When orthorhombic CaAl₂Te₄ (Cccm) is calculated with DFT (LDA), the ΔHf is -0.81 eV/atom.
When rhombohedral Ba₃P₂Se₈ (R3̄m) is calculated with SevenNet-0 (machine-learned potential), the ΔHf is -1.08 eV/atom.